Compound & Symmetry & System & Functional & Remark & Result \\
\hline
Pt8Cu & I4/mmm & neutral Pt vacancy (next to 2 Cu and 10 Pt), 27-atom cell & r2SCAN+SOC & - & density of states within about 0.4 eV of the Fermi level 1.139 states/eV per atom \\
La$_5$Pd$_2$Ga & #69 & neutral vacant Ga site, 32-atom cell, from the pure elements & rev-vdW-DF2 & doubtful: it includes the strain energy of another functional's geometry & defect formation energy 2.15 eV \\
In$_4$PAs$_3$(010) slab & #8 & 4.3 Å film & HSE & - & ionization energy 5.59 eV \\
Bi$_5$SbS$_2$Te$_7$ & #8 & sheet, 2 layers & r2SCAN+D3(BJ) & - & cleavage energy 0.31 J/m2 \\
Mg$_2$VBr$_6$ & #12 & - & r2SCAN+D3(BJ) & - & volume 26.1 Å³/atom \\
KInSe(001) slab & #63 & 13.0 Å film & GGA-PBEsol & - & surface energy 0.41 J/m2 \\
ilmenite-type ZnSnO$_3$ & #148 & Zn-site Nb, 1 in 8 & SevenNet-0+D3(BJ) (machine-learned potential) & - & substitution energy -0.78 eV \\
TiWCoPt & #47 & Ti-site Sc, 1 in 8 & r²SCAN & - & substitution energy 0.70 eV \\
MgZn$_3$Ag$_2$F$_{10}$ & #8 & - & PET-MAD-S 1.6 (machine-learned potential) & - & transverse speed of sound in a polycrystal 2.087 km/s; elastic Debye temperature 299.7 K \\
Nb5W4Al & P4/mmm & - & PET-MAD-S 1.6 (machine-learned potential) & - & lowest optical phonon at the zone centre (negative if imaginary) 45.13 cm⁻¹ \\
HfZr2MoC4 & C2/m & (010) surface, 8.1 Å film & r²SCAN & doubtful: it includes the strain energy of another functional's geometry & surface energy 3.07 J/m2 \\
Cu2CrSe4 & P-42m & V substituting for Cr, 1 in 4 & rev-vdW-DF2 & - & substitution energy -1.06 eV \\
BaPdNiZn(11$\bar{2}$0) slab & #160 & 8.6 Å film & r²SCAN & - & surface energy 0.91 J/m2 \\
RhZn$_8$(110) slab & #139 & 11.5 Å film & GGA-PBEsol & - & work function 4.40 eV \\
Mg3Zn18S9P2Te10 & Cm & far pair & optPBE-vdW & doubtful: it includes the strain energy of another functional's geometry & interaction energy of the pair (negative for attraction) 0.009 eV \\
WMo3Se6Te2 & P-6m2 & neutral Se vacancy (site 3 of 3), 36-atom cell, from the pure elements & PET-OMat-S (machine-learned potential) & doubtful: it includes the strain energy of another functional's geometry & defect formation energy 2.95 eV \\
TiNbAl$_3$Pt$_3$ & #25 & - & GGA-PBEsol & - & longitudinal speed of sound in a polycrystal 5.083 km/s; transverse speed of sound in a polycrystal 2.708 km/s; elastic Debye temperature 363.0 K \\
Ba$_5$AuAg$_4$ & #123 & - & GGA-PBEsol & without LO-TO splitting & top optical phonon 97 cm-1 \\
Ac$_2$O$_3$ & #164 & - & HSE & - & computed widest gap near the Fermi level 4.982 eV; computed gap between filled and empty levels 4.982 eV \\
Ta$_4$C$_2$Se$_3$S & #6 & - & HSE06+D3(BJ) & - & computed band gap 0.00 eV \\
SrCa$_4$Ag$_2$ & #11 & neutral vacant Sr site, 28-atom cell & r²SCAN & - & largest shift of a host atom 0.628 Å \\
In$_2$Ga$_2$SSe$_3$ & #6 & - & r2SCAN+D3(BJ) & - & bulk modulus 28 GPa \\
Sn$_4$S$_3$Se$_2$Te$_3$ & #156 & neutral S on the Sn site (site 2 of 4), 36-atom cell & HSE06+D3(BJ) & - & density of states within about 0.4 eV of the Fermi level 0.116 states/eV per atom \\
Ta$_2$Mo$_2$SSe$_7$ & #6 & Se-site I (site 4 of 7), 1 in 14 & PET-MAD-S 1.6 (machine-learned potential) & doubtful: it includes the strain energy of another functional's geometry & substitution energy 0.49 eV \\